Calculated properties

1. InAlGaN2Sb (space group Cm), 2/2 SL: PBEsol (remark: doubtful: the k-mesh, or the interpolation on it, may be too coarse) density of states within about 0.4 eV of the Fermi energy 0.171 states/eV per atom
2. SnPtSSeTe2 (space group P3m1), 2/2 SL: PBEsol density of states within about 0.4 eV of the Fermi energy 0.392 states/eV per atom
3. TiMoN2 (space group P-6m2): PBE density of states within about 0.4 eV of the Fermi energy 0.496 states/eV per atom
4. Pt (platinum): LDA (remark: doubtful) density of states within about 0.4 eV of the Fermi energy 1.456 states/eV per atom
5. Mn6Zn2CN (space group P4/mmm): SCAN density of states within about 0.4 eV of the Fermi energy 0.493 states/eV per atom, spin polarization around the Fermi energy -19.89 %, maximum local spin moment 3.217 Bohr magnetons
6. Ti2TaNbSi2Ge2 (space group Pmm2), 2 + 2 superlattice: PBE density of states within about 0.4 eV of the Fermi energy 0.553 states/eV per atom
7. ZrGeSi (space group Fdd2): MS2 density of states within about 0.4 eV of the Fermi energy 0.331 states/eV per atom
8. A15 Mo3Al: r2SCAN density of states within about 0.4 eV of the Fermi energy 0.408 states/eV per atom
9. Zr4H7O (space group P-43m): PBEsol (remark: doubtful) density of states within about 0.4 eV of the Fermi energy 0.296 states/eV per atom
10. Y2Al2SiGe (space group C2/m), 2/2 SL: LDA density of states within about 0.4 eV of the Fermi energy 0.289 states/eV per atom
11. Au2Bi2PNCl2 (space group R3m), 1/1 SL: LDA density of states within about 0.4 eV of the Fermi energy 0.375 states/eV per atom
12. YCu2SiGe (space group I4mm): LDA density of states within about 0.4 eV of the Fermi energy 0.231 states/eV per atom